Computed values

Within mBJ, CdZnBe₆O₈ (No. 44) is found to have an effective mass of electrons of 0.54 m₀.
Within PBEsol+D3(BJ), a 2D slab of Bi₂Te₂S (No. 166) (2 layers) is found to have an effective mass of electrons of 0.08 m₀.
Ga₄AlScY₂N₈ (No. 12) was studied in PBEsol, where its effective mass of electrons equals 0.50 m₀.
A sheet of BiSb3Te6 (Pm) (1 layer) was studied in LDA, where its effective mass of electrons equals 0.09 m₀.
Within LAK, Al₄As₃P (No. 215) is found to have an effective mass of electrons of 0.33 m₀.
Ca₂Rb₂Cs₃As₃ (No. 44) was studied in RPBE, where its effective mass of electrons equals 0.20 m₀.
Within revPBE, Ta2NbVO10 (Pm) (remark: doubtful) is found to have an effective mass of electrons of 1.73 m₀.
SiC₃ (No. 42) was studied in LDA, where its effective mass of electrons equals 0.40 m₀.
Within SCAN, Pb3ZrHfSnO9 (Pm) is found to have an effective mass of electrons of 0.37 m₀.
A 2D slab of Mo₂Se₃Te was studied in PBE, where its effective mass of electrons equals 0.57 m₀.
Within LAK, orthorhombic silicon monophosphide (No. 36) (remark: doubtful) is found to have an effective mass of electrons of 0.43 m₀.
Within PBEsol, Al₂CS (No. 160) is found to have an effective mass of electrons of 0.32 m₀.
Within rev-vdW-DF2, a sheet of SnGe3Se4 (P21/m) (1 layer) is found to have an effective mass of electrons of 0.18 m₀.
SrCsI₂Cl (No. 6) was studied in PBEsol, where its effective mass of electrons equals 0.34 m₀.
Be₃MgO₄ (No. 156) was studied in LDA, where its effective mass of electrons equals 0.68 m₀.
Al₂GaInO₆ (No. 146) was studied in r2SCAN, where its effective mass of electrons equals 0.33 m₀.
Sb₂STe₂ (No. 160) was studied in PBE (remark: doubtful), where its effective mass of electrons equals 0.11 m₀.
NbLaPb₂S₃O₃ (No. 25) was studied in PBEsol (remark: doubtful), where its effective mass of electrons equals 0.69 m₀.
Within PBE+D3, Sn₃SiO₈ (No. 3) is found to have an effective mass of electrons of 0.20 m₀.
Within LDA, a 2D slab of In₂TeSe (No. 8) (1 layer) is found to have an effective mass of electrons of 0.16 m₀.
Within r2SCAN, CdAl2S2O2 (Imma) is found to have an effective mass of electrons of 0.31 m₀.
MoCrW₂O₁₂ (No. 38) was studied in LDA+U (remark: doubtful: the gap is so narrow that the bands may be inverted), where its effective mass of electrons equals 3.65 m₀.
Within r2SCAN, Ti₃HfLa₄O₁₄ (No. 166) (remark: doubtful) is found to have an effective mass of electrons of 1.11 m₀.
Within PBE, ZrHfGe₂O₈ (No. 89) (remark: doubtful) is found to have an effective mass of electrons of 1.25 m₀.
A 2D slab of BiSbSeS₂ was studied in PBE, where its effective mass of electrons equals 0.15 m₀.
AuLi₂CsS₂ (No. 12) was studied in mBJ (remark: doubtful), where its effective mass of electrons equals 0.64 m₀.
TiAsCl (P3m1) was studied in PBEsol (remark: doubtful), where its effective mass of electrons equals 0.88 m₀.
Within r2SCAN, ZnMgCd₂Se₄ (No. 6) is found to have an effective mass of electrons of 0.14 m₀.
Within r2SCAN, a sheet of CdGeBr4Cl2 is found to have an effective mass of electrons of 3.14 m₀.
Within PBE, Al₄GaAs₅ (No. 44) (remark: doubtful) is found to have an effective mass of electrons of 0.33 m₀.
SnPtS4 (C2/m) was studied in r2SCAN+D3(BJ), where its effective mass of electrons equals 0.44 m₀.
Within PBE+D3(BJ), a 2D slab of skippenite (Bi₂Se₂Te) (No. 166) (2 layers) is found to have an effective mass of electrons of 0.09 m₀.